Compound & Case & Functional & Remark & Result \\
\hline
gaseous Fe(CO)3(py) & name: tricarbonyl(pyridine)iron & PBE0-D3(BJ)//ωB97X-D3(BJ) & not checked against measurements & vertical ionization energy 6.76 eV; vertical electron affinity 0.87 eV; adiabatic electron affinity 1.17 eV; anion vertical detachment energy 1.31 eV \\
amorphous In-Ga-Zn-O (In:Ga:Zn = 10:1:1) & Zn atom (bonded to 4 O; to 5 O without the defect; 2.41 Å from the defect) at an O vacancy with one H 2.1 Å away (charge -1; as H on metal; the missing O was bonded to 3 In and 1 Zn; the metals nearest to the vacant site are In at 1.6 Å, In at 1.8 Å, Zn at 2.4 Å, In at 2.8 Å and In at 3.5 Å) & LAK on r²SCAN geometries & such values missed their lab check; a learned potential made the glass; it may ionize in a larger cell; metals trap two of the electrons, and in HSE06 such forms are almost never as stable as charge +1 & quadrupole coupling C_Q of ⁶⁷Zn 25.2 MHz \\
added Al atom in a-Ti$_{47}$N$_{33}$O$_{20}$ & relaxed from the largest voids, mean over sites & r2SCAN meta-GGA & not checked against measurements; a learned potential made the glass & solution energy (against bulk Al) 0.08 eV \\
first transition state of OH⁻-induced aqueous scission of the Si-Si bond in Si(SiH$_3$)(OH)$_2$-SiH$_3$, a silicon cluster model & 6 further explicit waters, etchant at 1 mol/L, associative path; at this point: Si-O forms and 2 H transfers & ωB97M-V/SMD//B3LYP-D4 & - & Si-Si Wiberg bond order (bond to the leaving group) 0.93; intrinsic atomic orbital charge on the central Si 1.06 e; intrinsic atomic orbital charge on the leaving Si 0.33 e; Si-O Wiberg bond order (forming bond) 0.10 \\